First-principles data

## MgCd3HgO5 [Cm]
MACE-MPA-0 (machine-learned potential) results
remark: doubtful: the cell and its end members may not have kept one structure
mixing energy relative to MgCd4O5 and MgHg4O5 in the I4/m structure: 13.80 meV atom⁻¹